DFT results

When Al8As3Sb5 in R3m (at 2 GPa) is calculated with HSE06, the computed bandgap energy is 1.23 eV.

When RbCaCl₃ in P4/mbm (fixed RbSrCl₃ cell) is calculated with r2SCAN, the computed bandgap energy is 5.58 eV.

When Fe₂RuNi₂Cu in C2 (collinear up-up-down state) is calculated with vdW-DF2, the computed bandgap energy is 0.00 eV.

We ran LDA on LaFeSi in P4/nmm (-3% biaxial strain in the (100) plane) and found that its computed bandgap energy is 0.00 eV.

When MgZn₂SSe₂ in Imm2 is calculated with HSE06, the computed bandgap energy is 2.83 eV.

We ran LDA on MnFeSe₂ in P-4m2 (+3% strain along the [001] axis, no transverse cell relaxation) and found that its computed bandgap energy is 0.00 eV.

When Ti₄MnSe₈ in C2/m is calculated with SOGGA, the computed bandgap energy is 0.00 eV.

We ran r2SCAN+rVV10 on SrGe₂P₂ in R-3m (-0.75% [0001] uniaxial strain) and found that its computed bandgap energy is 0.00 eV.

When C₁₂H₂₄N₂S₂ in P-1 is calculated with GW (G₀W₀@r2SCAN), the computed bandgap energy is 4.58 eV.

We ran evGW0@r2SCAN on Cu₂InBS₄ in I-4 and found that its computed bandgap energy is 1.97 eV.

When SiTe2 in Pa-3 is calculated with MN12-SX, the computed bandgap energy is 0.00 eV.

When Mg₄YSe₅ in I4/mmm (fixed Mg₄ScSe₅ cell) is calculated with HSE06, the computed bandgap energy is 0.00 eV.

We ran r2SCAN0 on BeAg2HfS4 in I-42m and found that its computed bandgap energy is 3.87 eV.

When C₁₈H₁₀Te₂ in P2₁/c is calculated with HSE06+D3(BJ), the computed bandgap energy is 2.66 eV.

When CoPt3 in Pm-3m (+1% uniaxial strain along [001]) is calculated with LDA+SOC, the computed bandgap energy is 0.00 eV.

We ran LDA on GaBiSe₂Te in P3m1 ((0001)-plane biaxial strain: -0.8%) and found that its computed bandgap energy is 0.00 eV.

When Li2TeCl6 in P-31m (+3% uniaxial strain along [1-100]) is calculated with DSH, the computed bandgap energy is 4.48 eV.

When ordered Cs₂Cd₀.₅Zn₀.₅Sn in C2/m is calculated with revM06, the computed bandgap energy is 2.00 eV.

When Lu3TiSn2N2 in P3m1 is calculated with rev-vdW-DF2, the computed bandgap energy is 0.00 eV.

We ran r2SCAN on RbCoO₂ in P6₃/mmc and found that its computed bandgap energy is 1.60 eV.

When V₃Se₄Te₂ in P-6m2 is calculated with HSE06+D3(BJ), the computed bandgap energy is 0.00 eV.

We ran r2SCANh on In2Al4As5Bi in P3m1 (-1.5% biaxial strain in the (0001) plane) and found that its computed bandgap energy is 0.69 eV.

We ran BEEF-vdW on Hg5Se4Te in P3m1 (-1.5% uniaxial strain along [0001]) and found that its computed bandgap energy is 0.00 eV.

We ran PBEsol on Hf2NiCu3AlGa in P3m1 (+1.5% biaxial strain in the (0001) plane) and found that its computed bandgap energy is 0.00 eV.